According to HSE06, a (010) slab of W2Mo2Co (space group Cm) (6.3 Å film) (remark: doubtful: it includes the strain energy of another functional's geometry) has an E_surf of 3.3 J/m².

According to PBEsol, a (001) slab of alpha-silver metavanadate (10.6 Å film) has an E_surf of 0.4 J/m².

At the r2SCAN level, a (100) slab of Mg4NiO5 (space group C2/m) (4.3 Å film) shows an E_surf of 3.4 J/m².

According to PBEsol, a (100) slab of K2CdSnS4 (space group I-4) (18.1 Å film) has an E_surf of 0.2 J/m².

At the HSE06 level, a (11-20) slab of Zr2TaC2N (space group P3m1) (8.1 Å film) (remark: doubtful: it includes the strain energy of another functional's geometry) shows an E_surf of 3.1 J/m².

According to HSE06, the (110) surface of SnSe (space group I4/mmm) (9.1 Å film) (remark: doubtful: it includes the strain energy of another functional's geometry) has an E_surf of 0.2 J/m².

At the r2SCAN level, a (100) slab of SrTiN2 (space group P4/nmm) (5.8 Å film) shows an E_surf of 1.4 J/m².

According to r2SCAN, the (010) surface of Y3Ir (space group Pnma) (13.8 Å film) has an E_surf of 1.0 J/m².

According to MACE-MPA-0 (machine-learned potential), a (001) slab of BaNiGe (space group Cmce) (11.6 Å film) has an E_surf of 0.9 J/m².

At the r2SCAN level, a (100) slab of YbMn2Ge2 (space group I4/mmm) (5.8 Å film) (remark: doubtful: it includes the strain energy of another functional's geometry) shows an E_surf of 1.5 J/m².

According to HSE06, a (11-20) slab of Sc4IrCu2In (space group R-3m) (11.6 Å film) (remark: doubtful: it includes the strain energy of another functional's geometry) has an E_surf of 1.3 J/m².

According to r2SCAN+SOC, a (100) slab of BaCaZnBi2 (space group Cmc21) (9.5 Å film) (remark: doubtful: it includes the strain energy of another functional's geometry) has an E_surf of 0.6 J/m².

According to HSEsol, a (10-10) slab of Zr3N (space group R-3c) (8.1 Å film) (remark: doubtful: it includes the strain energy of another functional's geometry) has an E_surf of 2.2 J/m².

According to PBEsol, a (10-10) slab of AuCrTe2 (space group R-3m) (10.3 Å film) has an E_surf of 0.5 J/m².

According to MACE-MPA-0 (machine-learned potential), a (100) slab of PbB2Se4 (space group I422) (11.1 Å film) has an E_surf of 0.2 J/m².

At the optPBE-vdW level, the (110) surface of SrCa3Zn2 (space group P4mm) (7.9 Å film) (remark: doubtful: it includes the strain energy of another functional's geometry) shows an E_surf of 0.6 J/m².

According to r2SCAN, a (100) slab of GaAl4As5 (space group I-4m2) (4.0 Å film) has an E_surf of 0.7 J/m².

According to r2SCAN, a (100) slab of SrRuFeGe2 (space group I-4m2) (8.2 Å film) has an E_surf of 1.2 J/m².

At the SG4 level, a (11-20) slab of BeZn3S2Se2 (space group R3m) (7.6 Å film) (remark: doubtful: it includes the strain energy of another functional's geometry) shows an E_surf of 0.4 J/m².

According to r2SCAN, a (001) slab of Ti3TaMo8 (space group Immm) (9.5 Å film) has an E_surf of 3.8 J/m².

According to PBEsol, a (110) slab of YAgCuIn (space group F-43m) (4.8 Å film) has an E_surf of 1.2 J/m².

At the PBEsol level, the (001) surface of CaTiF6 (space group Fm-3m) (8.2 Å film) shows an E_surf of 0.3 J/m².

According to r2SCAN, a (110) slab of D03 Fe3Ge (4.0 Å film) (remark: doubtful: it includes the strain energy of another functional's geometry) has an E_surf of 1.7 J/m².

At the OFR2 level, a (110) slab of RhGaO4 (space group I41md) (11.2 Å film) (remark: doubtful: it includes the strain energy of another functional's geometry) shows an E_surf of 1.5 J/m².